Calculated properties

When ZrCr₂ on O-terminated diamond(111) is calculated with DFT (r2SCAN), the interface energy is -4.64 J/m².

We ran DFT (r2SCAN) on Sm on AlAs(110) and found that its interface energy is -1.67 J/m².